DFT results

Formula  System  Method  Remark  Stacking energy relative to AbbA BcA [meV per unit cell]  Interlayer separation measured between the facing planes of atoms [angstrom]
a bilayer of SnSSe (S-Sn-Se from the bottom) on GaSe midway between AbbA BcA and AbbA CaB stacking  sites lettered from the bottom, anions in capitals, strained to a common lattice  optB86b-vdW  not checked against measurements; sensitive to the choice of valence shells  21.56  3.173